| formula | symmetry | case | functional | result |
|---|---|---|---|---|
| Ti3Ni2In3 | P-62m | - | r2SCAN | electronic density of states near the Fermi level (within about 0.2 eV) 0.673 states/eV per atom; spin polarization around the Fermi energy 26.89 %; largest local magnetic moment (spin contribution) 0.333 μ_B |
| Cd4HgS4Te | Cm | - | Stillinger-Weber (force field) | Hill shear modulus 32.45 GPa; aggregate Young's modulus Y (VRH) 81.98 GPa; VRH Poisson's ratio 0.263; longitudinal acoustic velocity (polycrystalline average) 4.213 km/s; shear sound speed (polycrystalline) 2.389 km/s; elastic Debye temperature θD 265.4 K |
| Sn2Pb7Si | Cm | - | r2SCAN | average Pb-site bond length (4 nearest neighbors) 2.939 Å |
| Ta4B3P | R-3m | - | PET-MAD-S 1.6 (machine-learned potential) | softest optical mode frequency at q = 0 (negative if unstable) 85.48 1/cm |
| AlPGeS | P3m1 | - | HSE06+D3 | density 3.039 g/cm^3; avg. NN distance rNN 2.317 Å; a-axis lattice constant 3.599 Å; cell parameter along the c axis 7.922 Å; average Ge-site bond length (4 nearest neighbors) 2.367 Å |
| Ti3Si4C7 | R3m | +1.6% (0001) biaxial strain | SevenNet-l3i5+D3(BJ) (machine-learned potential) | mean atomic volume 11.5 Å3/atom |
| Zr2SnB | R-3m | - | RPA@r2SCAN | formation energy -0.64 eV atom⁻¹ |
| ScHf3C2Te2 | P-6m2 | - | PET-MAD-S 1.6 (machine-learned potential) | mean atomic volume 17.6 Å3/atom |
| CsCl-type PtTi | - | 16 GPa | BEEF-vdW | electronic density of states near the Fermi level (within about 0.2 eV) 1.414 states/eV per atom; ⟨vF⟩ 3.985 10⁵ m/s; elastic modulus C11 198.9 GPa; elastic modulus C12 269.5 GPa; elastic modulus C44 70.32 GPa |
| Ta6VCrMn8 | I4/mmm | - | PET-OMat-S (machine-learned potential) | Hill shear modulus 100.9 GPa; aggregate Young's modulus Y (VRH) 260.0 GPa; elastic modulus C11 330.9 GPa; elastic modulus C12 169.2 GPa; elastic modulus C13 111.5 GPa; elastic modulus C33 393.9 GPa |
| Ni4In2SnSb | Pm | on the lattice of Cu4In2SnSb | HSEsol | electronic density of states near the Fermi level (within about 0.2 eV) 0.389 states/eV per atom |
| SrCaLa2CoTe2O12 | R3 | - | HSE06 | net magnetization 0.16 μB per atom |